DFT results

compound & symmetry & system & theory & remark & mean density of states in a window of roughly ±0.4 eV centred on E_F [states/eV per atom] \\
\hline
ordered HfSb0.5As0.25P0.25 & P-3m1, no. 164 & neutral As(Sb) defect, 32-atom host supercell & r2SCAN & doubtful & 0.253 \\